Calculated properties

| Crystal | Symmetry | System | Theory | Remark | Result |
|---|---|---|---|---|---|
| a-SiO2 with 4.1 surface OH sites per nm² | - | band of the Si-O stretch of OH bonded to Si (one mode per cell) at the reacting site after the step O-H* + SiMe3Cl → O-SiMe2Cl* + CH4, lateral cell size 1.5 nm² | r2SCAN+rVV10 | such values missed their lab check in r2SCAN+rVV10; one small patch, and a learned potential made the glass; the product may have lower forms; less sure, as it couples to atoms that were held | harmonic frequency ω 920 cm-1; harmonic vibrational frequency upon H-to-D isotopic substitution 920 cm-1 |
| Si(100)-(2×1), with one H on each dimer atom | - | gain peak (mostly the symmetric C-H stretch of CH3 bonded to C) in the infrared difference spectrum (after less before, reacting groups only, field normal to the surface, 20 cm-1 line width) of the step Si-H* + Hf(MeCp)2Me(OMe) → Si-Hf(MeCp)2(OMe)* + CH4, 1.2 nm² cell | r2SCAN+rVV10 | the product may have lower forms | harmonic frequency ω 3015 cm-1 |
| bare Ir(111) | - | band of the up-and-down vibration of H bonded to three Ir (one mode per cell) at the reacting site before the step F* + H* → HF (earlier: HF dissociates at a bond to H), 1.0 nm² cell | r2SCAN+rVV10 | such values missed their lab check in r2SCAN+rVV10 | harmonic frequency ω 1162 cm-1; harmonic vibrational frequency upon H-to-D isotopic substitution 822 cm-1 |
| GaAs | - | complex formed by a substitutional Be impurity at the Ga site and interstitial Li, charge 0, C3v symmetry, local vibrational mode: the highest of 4 | PBEsol at r2SCAN's lattice | may depend on the cell's size and k-points | harmonic frequency ω 566 cm-1 |
| β-Si3N4(0001) with 6.0 NH2 and 6.0 NH per nm² | - | band of the wag of NH2 bonded to Hf and Si (the lower in wavenumber of 2 such; one mode per cell) at the reacting site before the step N-HfCl(NH2)2* + NH3 → N-Hf(NH2)3* + HCl (earlier: HfCl4 binds at N-H and loses Cl as HCl, then NH3 replaces the grafted group's Cl with NH2, releasing HCl (twice)), 1.5 nm² cell | rev-vdW-DF2 | such values missed their lab check in r2SCAN+rVV10 | harmonic frequency ω 826 cm-1 |
| zinc-blende Si0.5Ge0.5 | - | complex formed by a substitutional B impurity at the Ge site and a substitutional P impurity at the Si site, an ordered alloy, charge 0, C3v symmetry, local vibrational mode: the 5th highest of 5, in a phonon gap | r2SCAN meta-GGA | its lab check passed, but had no case like this | harmonic frequency ω 272 cm-1; harmonic LVM frequency for ¹⁰B instead of ¹¹B at the defect B site 273 cm-1 |
| amorphous InGaZnO4 with 6.9 OH per nm² | - | band of the bend of OH bonded to Ga (mixed with the rock of CH3 bonded to Si; one mode per cell) at the reacting site after the step O-H* + SiMe3(NMe2) → O-SiMe3* + HNMe2, 1.2 nm² cell | r2SCAN+rVV10 | such values missed their lab check in r2SCAN+rVV10; one small patch, and a learned potential made the glass; the product may have lower forms | harmonic frequency ω 843 cm-1 |
| hydroxylated monoclinic HfO2(-111) with terminal and bridging OH densities of 2.3 and 2.3 nm⁻² respectively | - | band of the antisymmetric C-H stretch of CH3 bonded to Al (2 modes per cell) at the reacting site after the step O-H* + AlMe3 → O-AlMe2* + CH4, lateral cell size 1.3 nm² | rev-vdW-DF2 | such values missed their lab check in r2SCAN+rVV10; the product may have lower forms | intensity-weighted mean harmonic frequency 2986 cm-1 |
| CaF2 | Fm-3m | Y on Ca's site next to interstitial H, charge 0, C4v symmetry, local vibrational mode: the highest of 3, mainly a stretch of Y-H | RPBE at r2SCAN's lattice | - | harmonic frequency ω 1075 cm-1 |
| 4H-SiC | - | complex formed by a substitutional B impurity at the Si site and a substitutional Sc impurity at the Si site, 4H polytype, charge 0, C1 symmetry, local vibrational mode: the 2nd highest of 3, mostly of atoms other than the defect's B, in a phonon gap | r2SCAN meta-GGA | its lab check passed, but had no case like this | harmonic frequency ω 680 cm-1; harmonic LVM frequency for ¹⁰B instead of ¹¹B at the defect B site 680 cm-1 |
| tungstenite (WS2) | P63/mmc, No. 194 | complex formed by a substitutional C impurity at the S site and a substitutional C impurity at the S site, 2H polytype, at the measured lattice, charge -2, D3h symmetry, local vibrational mode: the 2nd highest of 5, shared by the defect's C and C, 2-fold degenerate | r2SCAN meta-GGA | - | harmonic frequency ω 725 cm-1; wavenumber ν̃ in the harmonic approximation from the smaller displacement set of the XC functional comparison 729 cm-1; harmonic LVM frequency ω of the doubly ¹³C-labeled defect (both ¹²C replaced) 696 cm-1 |
| bare Mo(110) | - | band of the symmetric Mo-C stretch of C bonded to two C and two Mo (mixed with the symmetric Mo-C stretch of CH bonded to two C and two Mo; skeletal bend at CH bonded to two C and two Mo; one mode per cell) at the reacting site after the step C5H5* → C5H4* + H* (earlier: Cp is adsorbed alone), 1.1 nm² cell | rev-vdW-DF2 | such values missed their lab check in r2SCAN+rVV10; the product may have lower forms | harmonic frequency ω 395 cm-1 |
| InP | - | complex formed by a substitutional N impurity at the P site and interstitial H, charge +1, C3v symmetry, local vibrational mode: the highest of 4, mainly a stretch of N-H | HSE06 at r2SCAN's lattice | - | harmonic mode frequency ω (64-site supercell, Brillouin zone sampled at one point) 3415 cm-1 |
| h-BN | P63/mmc, No. 194 | complex formed by a substitutional C impurity at the B site and a B-site vacancy, at the measured lattice, charge 0, Cs symmetry, local vibrational mode: the only one, mainly a stretch of N-C | r2SCAN meta-GGA | may lie within the host's longitudinal optical band | harmonic frequency ω 1568 cm-1 |
| bare Rh(111) | - | band of the bend of OH bonded to three Rh (mixed with the antisymmetric Rh-O stretch of OH bonded to three Rh; 2 modes per cell) at the reacting site after the step H2O → OH* + H* (H2O dissociates at a bond to H), 1.0 nm² cell | rev-vdW-DF2 | such values missed their lab check in r2SCAN+rVV10; the product may have lower forms | intensity-weighted mean harmonic frequency 476 cm-1 |
| Ru(0001), with a quarter layer of O in hcp hollows (2×2) | - | band of the antisymmetric C-H stretch of CH3 bonded to C (mixed with the antisymmetric C-H stretch of CH2 bonded to C and Zn; the lower in wavenumber of 2 such; 3 modes per cell) at the reacting site after the step ZnEt2 → ZnEt* + Et*, 1.0 nm² cell | DFT (PBEsol) | such values missed their lab check in r2SCAN+rVV10; the product may have lower forms | intensity-weighted mean harmonic frequency 2996 cm-1 |
| clean (2 × 1) Ge(001) surface | - | band of the wag of PH2 bonded to Ge (one mode per cell) at the reacting site after the step PH3(g) → PH2* + H* (at the two atoms of one dimer (bare Ge and bare Ge)), lateral cell size 2.6 nm² | r2SCAN+rVV10 | the product may have lower forms | harmonic frequency ω 636 cm-1; harmonic vibrational frequency upon H-to-D isotopic substitution 472 cm-1 |
| ordered Hf0.5Zr0.5O2 | Pc, No. 7 | complex formed by a substitutional C impurity at the O site and a substitutional Y impurity at the Zr site, polar orthorhombic phase, Hf and Zr in alternate (001) planes, charge +2, at a 4-fold site of O, C1 symmetry, local vibrational mode: the highest of 2 | HSE06 at r2SCAN's lattice | its lab check passed, but had no case like this | harmonic frequency ω 1102 cm-1 |
| wurtzite GaN | P63mc | interstitial N next to interstitial N, charge 0, C1 symmetry, local vibrational mode: the highest of 7 found about its light atoms, shared by the defect's N and N | PBEsol at r2SCAN's lattice | - | harmonic frequency ω 1533 cm-1 |
| alpha-Al2O3 | R-3c, No. 167 | complex formed by a substitutional C impurity at the Al site and a substitutional Y impurity at the Al site, charge -1, C1 symmetry, local vibrational mode: the highest of 2 found about its light atoms | RPBE at r2SCAN's lattice | its lab check passed, but had no case like this; the structure may be metastable in r2SCAN | harmonic frequency ω 987 cm-1 |
| hexagonal La2O3 | P-3m1, No. 164 | complex formed by a substitutional Al impurity at the La site and a substitutional N impurity at the O site, charge +2, at a 4-fold site of O, C1 symmetry, local vibrational mode: the highest of 5, mainly a stretch of O-N | HSE06 at r2SCAN's lattice | its lab check passed, but had no case like this | harmonic frequency ω 1119 cm-1 |